Calculations on solid C8H12GeO8 (SMILES CC(=O)[O][Ge]([O]C(C)=O)([O]C(C)=O)[O]C(C)=O) (molecular crystal, space group P-421c, 2 formula units per primitive cell, hypothetical packing copied from the Si analogue) with rev-vdW-DF2 (remark: this method missed its lab check on differences between like compounds) yield a change in zero-point energy on sublimation of -2.5 kJ/mol. Calculations on the sublimation Ga2I6(s) → Ga2I6(g) (molecular crystal, space group P21/c, 2 formula units per primitive cell) with rev-vdW-DF2 (remark: this method missed its lab check on differences between like compounds) yield a change in zero-point energy on sublimation of -1.4 kJ/mol. With rev-vdW-DF2, we obtain for solid C13H36Si4 (SMILES C[Si](C)(C)C([Si](C)(C)C)([Si](C)(C)C)[Si](C)(C)C) (molecular crystal, space group P213, 4 formula units per primitive cell) (remark: this method missed its lab check on differences between like compounds) a change in zero-point energy on sublimation of -3.6 kJ/mol. Calculations on solid Ga(C4H11N)(Me)Cl2 (C4H11N has SMILES CC(C)(C)N) (molecular crystal, space group P212121, 4 formula units per primitive cell, hypothetical packing copied from the Al analogue) with rev-vdW-DF2 (remark: this method missed its lab check on differences between like compounds) yield a change in zero-point energy on sublimation of -3.9 kJ/mol. Calculations on the sublimation 1/2 Zn2(C7H16NO)2(Et)2(s) → ZnC9H21NO(g) (C7H16NO has SMILES CN(C)CCC(C)(C)[O-]) (molecular crystal, space group P21/c, 2 formula units per primitive cell) with rev-vdW-DF2 (remark: this method missed its lab check on differences between like compounds) yield a change in zero-point energy on sublimation of -3.6 kJ/mol. With rev-vdW-DF2, we obtain for solid Sn(C6H11S)4 (C6H11S has SMILES [S-]C1CCCCC1) (molecular crystal, space group P42/n, 2 formula units per primitive cell) (remark: this method missed its lab check on differences between like compounds) a change in zero-point energy on sublimation of -1.6 kJ/mol. With rev-vdW-DF2, we obtain for solid Ga(C3H9As)Cl3 (C3H9As has SMILES C[As](C)C) (molecular crystal, space group P21/m, 2 formula units per primitive cell) (remark: this method missed its lab check on differences between like compounds) a change in zero-point energy on sublimation of -3.8 kJ/mol. With rev-vdW-DF2, we obtain for the sublimation Ti2(C6H18N4Si)2(NMe2)4(s) → Ti2(C6H18N4Si)2(NMe2)4(g) (C6H18N4Si has SMILES CN(C)[Si]([N-2])(N(C)C)N(C)C) (molecular crystal, space group P-1, 1 formula unit per primitive cell) (remark: this method missed its lab check on differences between like compounds) a change in zero-point energy on sublimation of -4.1 kJ/mol. Calculations on the sublimation 1/2 Ta2Br10(s) → TaBr5(g) (molecular crystal, space group C2/m, 3 formula units per primitive cell) with rev-vdW-DF2 (remark: this method missed its lab check on differences between like compounds) yield a change in zero-point energy on sublimation of -1.7 kJ/mol. Calculations on the sublimation Ga2(mmp)2Cl4(s) → Ga2(mmp)2Cl4(g) (molecular crystal, space group P21/c, 2 formula units per primitive cell) with rev-vdW-DF2 (remark: this method missed its lab check on differences between like compounds) yield a change in zero-point energy on sublimation of -4.0 kJ/mol. Calculations on solid Ti(C5H5)Cl3 (molecular crystal, space group P21/m, 2 formula units per primitive cell) with rev-vdW-DF2 (remark: this method missed its lab check on differences between like compounds) yield a change in zero-point energy on sublimation of -2.0 kJ/mol. With rev-vdW-DF2, we obtain for the solid-to-gas transition 2 ZnCl2 → Zn2Cl4 (layered structure, space group P42/nmc, 2 formula units per primitive cell) (remark: this method missed its lab check on differences between like compounds) a change in zero-point energy on sublimation of -3.6 kJ/mol.